DFT-PBEsol predicts that Zn4NiCuGa2 (space group #123) (remark: doubtful) has a DOS within ~0.2 eV of EF of 0.303 states/eV per atom.

HISS predicts that HfPdCdAl (space group #216) (remark: without LO-TO splitting) has a highest phonon wavenumber at q = 0 (without LO–TO splitting) of 220 1/cm.

DFT-r2SCAN predicts that Mn4Co5 (space group #139) has a polycrystalline shear wave velocity of 3.484 km/s and an elastic Debye temperature θD of 499.9 K.

RPA@r²SCAN predicts that KSe3 (space group #5) (remark: doubtful: it includes the strain energy of another functional's geometry) has an E_f of -0.55 eV atom⁻¹.

DFT-HSE06 gives FeCo3Si2 (space group #8) (Cm-ordered, unlike-pair fraction 38%) a calculated band gap of 0.00 eV.

DFT-PBEsol gives MnFe5Co2 (space group #47) (cell parameters taken from MnFe5Pd2) a net magnetic moment μ of 2.40 μB/atom.

DFT-r2SCAN predicts that Pd6InGe (space group Fmmm) has a theoretical density of 11.05 g cm⁻³, a mean nearest-neighbor separation of 2.755 Å, an a-axis length of 5.837 Å, a b-axis lattice constant of 7.513 Å, a lattice constant c of 11.32 Å and an average of the 10 shortest interatomic distances from the Pd site of 2.784 Å.

SevenNet-0 (machine-learned potential) predicts that CoAgNi5 (space group R3m) has an E_f of 0.14 eV atom⁻¹.

CHGNet 0.3.0 (machine-learned potential) gives Sc3SbIn2F14 (space group #44) (under 15 GPa pressure) a mean atomic volume of 13.2 Å³/atom.

MS0 gives open-framework Si (Si24) (space group #63) (ε_[001] = +0.8%, uniaxial) a harmonic average of the effective mass of holes over crystal directions of 0.339 m0, an E_strained − E_unstrained of 0.638 meV atom⁻¹ and a uniaxial stress σ (positive in tension) of 1.195 GPa. When unstrained Si (phase not stated) is measured, the hole mass is 0.16 m_e (lowest hole mass).

DFT-HSE06 gives CrAuSe4 (space group #10) (↑↑↓ spin order) a largest on-site spin moment of 3.073 μB.

DFT-PBEsol gives MgTi3Pt4 (space group R-3m) a mean atomic volume of 15.7 Å³/atom.

PBEsol+SOC predicts that Be8HfNb3 (space group #69) has a DOS within ~0.4 eV of EF of 0.417 states/eV per atom.

DFT-PBEsol gives Ba2Ca2Hg4BiSb3 (space group #8) (cell parameters taken from Ba2Ca2Au4BiSb3) a mean nearest-neighbor separation of 2.927 Å and a d_avg (Hg site to first-shell neighbours) of 2.939 Å.

DFT-r2SCAN predicts that NaAuH2S2 (space group #6) has a theoretical density of 4.540 g cm⁻³, a mean nearest-neighbor separation of 1.751 Å, an a-axis length of 3.854 Å, a b-axis lattice constant of 4.390 Å, a lattice constant c of 6.187 Å and a ∠(a, c) of the conventional cell of 91.21 deg.

DSH predicts that YLuH2O2S2 (space group #6) has a photon energy at which the absorption coefficient reaches 10 μm⁻¹ of 5.375 eV, a reflectance (589 nm) of 12.60 %, a refractive index at 589 nm of 2.101, an absorption index k at 589 nm of 0.000, a refractive index at 193 nm of 2.887 and an absorption index k at 193 nm of 0.864.

DFT-r2SCAN predicts that AgNa2AsS4 (space group #31) has an E_f of -0.64 eV atom⁻¹.

SOGGA11 gives Sn2Pb2SSe3 (space group P3m1) a mean atomic volume of 34.6 Å³/atom.

PET-MAD-S 1.6 (machine-learned potential) gives NiSi2P3 (space group Imm2) (+3% uniaxial strain along [001]) a mean atomic volume of 17.3 Å³/atom.

r²SCAN-L predicts that RuCu2 (space group #63) has a mean atomic volume of 12.7 Å³/atom.

DFT-r2SCAN predicts that Zr3Au2In (space group P4/mmm) (-1% uniaxial strain along [001]) (remark: doubtful) has an E_strained − E_unstrained of 0.384 meV atom⁻¹.

DFT (LDA) gives Ir2Si (space group #189) a DOS within ~0.2 eV of EF of 0.881 states/eV per atom.

EAM (force field) gives L21 TiPd2Al a mean atomic volume of 16.6 Å³/atom.

DFT-r2SCAN predicts that La2SbSe (space group #74) has an a-axis length of 8.982 Å, a b-axis lattice constant of 12.69 Å, a lattice constant c of 8.957 Å, a theoretical density of 6.226 g cm⁻³ and a mean nearest-neighbor separation of 3.151 Å.